| crystal | symmetry | case | method | remark | result | experiment |
|---|---|---|---|---|---|---|
| bare α-Al2O3(0001) | - | C atom (in CH3Al; bonded to 3 H and Al) of reacted AlMe3 (split into CH3Al (on O) and 2 × CH3 (on Al)), coverage 0.73 per nm² | r²SCAN on r²SCAN+rVV10 geometries | other products may be lower | Bader atomic charge q(C) in the electronic ground state -0.77 e; Bader charge on core-ionised C, counting the hole's positive charge -1.39 e; core-hole-induced increase in the adsorbate's Bader electron count (overestimates CT) 0.12 | - |
| thermal atomic layer deposition of TaSi2 on the silicon-terminated (10-12) surface of TaSi2 from Ta(N(CH3)2)5 followed by SiH3CH3 | - | doses: 10 Pa for 2 s then 100 Pa for 10 s, with 5 s purges | a mean-field microkinetic model on rev-vdW-DF2 (worse than guessing on published processes) | this model missed its lab check; the model has no sink for the precursor's carbon, so any that stays limits growth; saturation is unsure, as dense layers rebuild the surface; no growth of TaSi2, with solid SiC favoured; that may be false, as this functional puts deposition too far uphill; not yet steady | net Si growth per cycle at 200 °C 0.00 atoms/nm²; net Ta growth per cycle at 200 °C 0.00 atoms/nm² | - |
| m-hafnium oxide | - | (H(i)–Al(Hf)) defect complex, charge -1, spin 1/2, about C1 symmetry, nucleus: Hf with 7 O at 2.05 to 2.24 Å, 3.43 Å from the atom with the most spin | PBEsol on HSE06 geometries | hardly checked against measurements for such a metal; this charge is never the stable one; the orbital term is left out, and may be large; the isotropic part lacks core polarization | isotropic hyperfine coupling constant of ¹⁷⁷Hf 17.8 MHz; b(¹⁷⁷Hf) in A∥ = a + 2b -1.20 MHz | - |
| gaseous Pt(acac)2 | - | name: bis(acetylacetonato)platinum | ωB97X-D3(BJ) | - | energy of zero-point vibrations 6.239 eV | - |
| ruthenium(30-31) surface | P63/mmc | miscut from (10-10), no reconstruction, short first interlayer spacing on the terrace, second-lowest-energy step-edge termination (PBEsol), minimum coordination number 6 at Ru | LDA on rescaled PBEsol geometries | not checked against measurements | electron work function 4.83 eV | Ru (hexagonal close packed, P63/mmc): work function = 4.71 eV |
| sinoite (disilicon dinitride oxide) | - | Cu(Si), charge -2, spin 1/2, about C1 symmetry, nucleus: N with 2 Si at 1.64 Å and 1 Cu at 2.02 Å, 2.02 Å from the atom with the most spin | PBEsol on HSE06 geometries | - | isotropic ¹⁴N hfcc 5.13 MHz; ¹⁴N anisotropic hyperfine constant b (A∥ = a + 2b) 2.00 MHz; ¹⁴N nuclear quadrupole coupling constant -1.26 MHz; spin density integrated over the atom's Voronoi cell 0.036 electrons | - |
| SiC | P63mc | slip by 1/3[-1-123] on (11-22), between atomic planes 0.99 Å apart | LDA on r²SCAN geometries | not checked against measurements | unstable SFE with both in-plane and out-of-plane relaxation 5029 mJ/m² | - |
| the gas-phase reaction WF6 + cyclo[OSiH2OSiH2OSiH2] → W(OSiH2OSiH2OSiH2F)F5 | - | second reactant: a molecular model of a siloxane ring of three Si; surface modeled: silica | ωB97M-V//ωB97X-D3(BJ) | not checked against measurements; part of the path wasn't followed, so the barrier may be higher | ΔH‡(298 K) relative to separated reactants on the singlet surface 67.9 kJ/mol | - |